Computed values

A Ga_Si center (site 6 of 6) in ordered Ge₀.₂₅Si₀.₇₅ (Pmm2, No. 25) (11.1% Ga) was studied in GGA-PBEsol, where its a-axis lattice constant equals 3.868 Å, its lattice parameter b equals 11.63 Å and its lattice parameter c equals 5.579 Å.
Within GGA-PBE, the (112̄0) Si₅C surface (P3m1, No. 156) (5.4 Å film) is found to have an electron work function of 4.89 eV.
CoNiB₂ (P2₁/m, No. 11) was studied in GGA-PBEsol, where its a-axis lattice constant equals 3.882 Å, its lattice parameter b equals 2.980 Å, its lattice parameter c equals 5.612 Å, its theoretical density equals 7.500 g/cm³, its ⟨dNN⟩ equals 1.934 Å and its cell angle beta (conventional cell) equals 108.3 °.
Within GGA-PBE, the (11-20) surface of ZrTiN2 (P-6m2) (9.2 Å film) is found to have a D(E) averaged from about 0.2 eV below to about 0.2 eV above EF of 0.520 states/eV per atom.